Simulation summary

When near-interface regular oxygen atom, a-HfO2 on a-InGaZn4O7 (5.4 Å into the amorphous HfO2 from interface 1, total charge +1, reaction: O-H → H on another O, sought towards the channel's middle) is calculated with HISS (remark: one path at one site in one model; the start is hardly a minimum; not checked against measurements), the activation energy of the forward reaction is 0.05 eV and the reaction energy, ΔE is -0.78 eV.